Simulation summary

Task: estimate the r2SCAN ΔSCF on r2SCAN+rVV10 geometries result for a surface Al atom (bonded to 5 O, and to N of the adsorbate; 0.2 Å below the adsorbate-free surface's top heavy atom) beside intact adsorbed aniline on bare α-Al2O3(1-102) (coverage 0.82 per nm²) (remark: its calibration, in a metal, may not carry over).
Answer: Al 2p3/2 core ionization energy (relative to the vacuum level of the surface with no adsorbate, calibrated using one experimental peak) 79.15 eV

Task: estimate the RPBE ΔSCF on r2SCAN+rVV10 geometries result for a surface Al atom (bonded to 11 Al, and to Zn of the adsorbate; 2.3 Å below the adsorbate-free surface's top heavy atom; one of 2 alike) beside the adsorbed product of the step ZnEt* → Zn* + Et* (earlier: ZnEt2 dissociates at its bond to Et) on uncovered (111) face of aluminum (coverage 0.91 per nm²) (remark: its lab check passed, but had no case like this; the product may have lower forms).
Answer: binding energy of the Al 2p3/2 photoemission line (zero at the Fermi level, calibrated using one measured line) 72.68 eV and Al 2p3/2 core-level shift with respect to the substrate line 0.04 eV

Task: estimate the PBEsol ΔSCF on r2SCAN+rVV10 geometries result for a surface Al atom (bonded to 3 N, and to C of the adsorbate; 0.1 Å above the adsorbate-free surface's top heavy atom) beside the adsorbed product of the step ZnEt2 → ZnEt* + Et* on bare (10-10) face of AlN (coverage 1.08 per nm²) (remark: its lab check passed, but had no case like this; its calibration, in a metal, may not carry over; the product may have lower forms).
Answer: Al 2p3/2 core ionization energy (relative to the vacuum level of the surface with no adsorbate, calibrated using one experimental peak) 77.48 eV